crystal  space group  case  theory  result  expt.
triclinic LiMnO(AsO4)  P-1  -  r2SCAN+U+rVV10  calculated density 4.41 g cm⁻³; energy above the lowest-energy combination of other phases 40 meV/atom  -
MnO  Cmc21  transition: Néel  r2SCAN+U fit to orders  T_N^MF (total-energy mapping) 410 K; paramagnetic Curie temperature θ_p by total-energy mapping of magnetic orders -1083 K; magnon bandwidth from energy mapping 76 meV; magnon velocity v_m by energy-mapping analysis 16.0 km s⁻¹  MnO (fcc, Fm-3m): Curie-Weiss temperature -610 K
monoclinic Mn4AsBr5  C2  -  r2SCAN+U+rVV10  highest magnetic moment on any atom 4.40 Bohr magnetons; μ_0M 0.00 T; energy gain of the FM state over the most stable alternative spin configuration -40 meV per magnetic atom  -
LaTiBO5  P31  -  DD-r2SCANH with spin-orbit coupling  DD-r²SCANH E_g(min. direct) − E_g(fundamental) 0.02 eV  -
hexagonal CaBeSi  P6_3/mmc  -  r2SCAN meta-GGA  incompressibility 66 GPa  -
rhombohedral CsNaBiF7  R3m  -  HSEsol  calculated minimum direct energy gap 4.63 eV; calculated density 4.89 g cm⁻³; energy above the lowest-energy combination of other phases 79 meV/atom  -
tetragonal ordered Mg0.5Cd0.5F2  I4_1/a  -  HSE06 hybrid DFT  calculated energy band gap 6.76 eV  -
tetragonal RbMnF5  P4/mmm  -  r2SCAN+U  calculated density 3.34 g cm⁻³  -
tetragonal BaCaSb  I4/mmm  -  r2SCAN+rVV10  enthalpy of formation -1.16 eV/atom  -
monoclinic Ba5PbP2  C2/c  -  r2SCAN+rVV10  incompressibility 29 GPa  -
Tl2CuNiCl6  Cmcm  -  r2SCAN+U  calculated energy band gap 0.52 eV  -
Na2MnOsO6  P21/c  -  r2SCAN meta-GGA  highest magnetic moment on any atom 2.37 Bohr magnetons; μ_0M 0.17 T; Fermi-level spin polarization magnitude 52 %; energy gain of the FM state over the most stable alternative spin configuration 39 meV per magnetic atom  -